PtSbAs (P2_1/c, No. 14) was studied in r2SCAN, where its lightness in the CIE L*a*b* color space equals 78, its a* equals 0.00, its CIELAB b* (+ yellow, − blue) equals -2 and its C* value in CIELAB color space equals 2.
Ti4TaFe5 (P4/mmm, No. 123) was studied in r2SCAN, where its avg. Bader charge (Ti) equals 1.29 e, its avg. Bader charge (Ta) equals 0.81 e and its avg. Bader charge (Fe) equals -1.20 e.
ScInSnBr6 (P312) was studied in r2SCAN+rVV10, where its minimum scandium–bromine bond distance d_min equals 2.66 Å, its minimum tin–bromine bond distance d_min equals 2.95 Å and its minimum indium–bromine bond distance d_min equals 3.22 Å.
Tl3Bi2AsTe6 (C2/m, No. 12) was studied in r2SCAN+rVV10, where its magnitude of the As quadrupole coupling constant equals 6.43 MHz and its highest nuclear quadrupole resonance frequency of arsenic equals 3.63 MHz.